Crystal & Case & Theory & Remark & Result \\
\hline
α-cristobalite SiO$_2$(101) surface with 4.9 Si-CH$_3$ groups per nm² & C atom (in C4F6; bonded to 2 F and C) of reacted hexafluorobutadiene (turned into C5H3F6 (with CH3 from the slab, on Si)), surface concentration Γ = 0.61 nm⁻² & HSE06 ΔSCF on r²SCAN+rVV10 geometries & its lab check passed, but had no case like this; other products may be lower & core-level C 1s binding energy (from the vacuum level of the adsorbate-free surface, calibrated to one measured line) 294.73 eV \\
clean (0001) surface of ruthenium & C atom (in C14H16Ru; bonded to 3 C and Ru; one of 2 alike) of reacted Ru(EtCp)2 (split into C14H16Ru (on Ru) and 2 × H (on Ru)), surface concentration Γ = 0.99 nm⁻² & r²SCAN ΔSCF on r²SCAN+rVV10 geometries & its lab check passed, but had no case like this; other products may be lower; the hole is probably overscreened in this small cell & core-level C 1s binding energy (from the Fermi level, calibrated to one measured line) 285.06 eV \\